Task: estimate the transition-state theory on rev-vdW-DF2//r²SCAN+rVV10 result for the reaction O-H* + Ru(tmm)(CO)3 → O-Ru(CO)3(tmm·H)* (Ru(tmm)(CO)3 = tricarbonyl(trimethylenemethane)ruthenium) at a full inhibitor layer of (dimethylamino)dimethyl(3,3,3-trifluoropropyl)silane (bound by SiMe2(C2H4CF3)(NMe2) + H* → SiC5H10F3* + C2H7N; 0.7 per nm²) on SiOCH model surface of methylated a-SiO2 (2.8 Si-CH3/nm², 1.4 OH/nm²) (A = 1.45 nm², P = 10 Pa) (remark: not checked against measurements; an unconfirmed saddle; includes a rearrangement of the surface; one patch of a glass that a learned potential made; the product can fall back, so it assumes a further step that takes 1 s; the slab may have a lower form; with estimated vibrations).
Answer: log10 of the net rate per site in s⁻¹ at 150 °C, ignoring competing reactions -22.7, log10 of the net rate per site in s⁻¹ at 250 °C, ignoring competing reactions -21.1 and log10 of the net rate per site in s⁻¹ at 350 °C, ignoring competing reactions -19.9

Task: estimate the transition-state theory on optB88-vdW//r²SCAN+rVV10 result for the reaction O-H* + RuCpEt(CO)2 → O-Ru(C5H5)(CO)2* + C2H6 (RuCpEt(CO)2 = dicarbonyl(cyclopentadienyl)(ethyl)ruthenium) on a-Al2O3 (7.2 OH/nm²) (A = 1.11 nm², P = 10 Pa) (remark: r2SCAN+rVV10 missed its lab check on sticking probabilities; includes a surface proton's move; one patch of a glass that a learned potential made; the saddle may be that of another motion; the slab has a lower form; with estimated vibrations).
Answer: log10 of the net rate per site in s⁻¹ at 150 °C, ignoring competing reactions -9.1, log10 of the net rate per site in s⁻¹ at 250 °C, ignoring competing reactions -7.7, log10 of the net rate per site in s⁻¹ at 350 °C, ignoring competing reactions -6.7 and log10 of the net rate per site in s⁻¹ at 450 °C, ignoring competing reactions -6.0